Computed values

CoV [Pm-3m], +0.5% uniaxial strain along [110] | GGA-PBEsol | near-Fermi-level density of states (DOS, window half-width ≈ 0.2 eV) 1.083 states/eV per atom | average v_F 2.566 10⁵ m/s | spin polarization near the Fermi level 67.44 % | largest local spin magnetic moment μ_spin 1.178 μ_B | MAE (positive for easy axis) 0.001 meV atom⁻¹ | uniaxial magnetocrystalline anisotropy constant K_u (positive for easy axis) 0.007 MJ/m³
TiPd2 [I4/mmm], -3% uniaxial strain along [100] | MS2 | near-Fermi-level density of states (DOS, window half-width ≈ 0.2 eV) 0.571 states/eV per atom | average v_F 3.747 10⁵ m/s